| Crystal | Symmetry | Case | Method | Result | observed |
|---|---|---|---|---|---|
| alpha-As2Te3 | C2/m | -2.4% biaxial strain in the (100) plane | HSE06+D3 | calculated E_g (direct) 0.829 eV; E_strained − E_unstrained 8.920 meV per atom; half-trace of the in-plane stress tensor (compression negative) -2.148 GPa | unstrained As2Te3 (C2/m): band gap = 1.0 eV (298 K) |
| Zr6N6TeS2 | P-31m, No. 162 | - | HSEsol | calculated E_g (direct) 1.040 eV | - |
| PdRb2F3I | Amm2, No. 38 | - | HSEsol | calculated E_g (direct) 2.079 eV | - |
| alpha-Y2Si2O7 | - | +1% uniaxial strain along [001], other dimensions held | B3PW91 | calculated E_g (direct) 6.949 eV | - |